Calculated properties

| Compound | Case | Theory | Remark | Bader atomic charge Q(Ar) [e] | Greatest distance moved by any atom of the glass [angstrom] | Glass strain energy [eV] | Residual strain energy after gas removal [eV] |
|---|---|---|---|---|---|---|---|
| densified amorphous SiO2 | one Ar atom, at one cell's bottleneck, in a ring of 8 Si and 8 O atoms, centred 1.71 Å from the nearest atom of the undisturbed glass, closest contact Ar to O 2.52 Å, at the transition state | r2SCAN+rVV10 | the glass is a bond-switching model | -0.01 | 1.05 | 0.95 | 0.08 |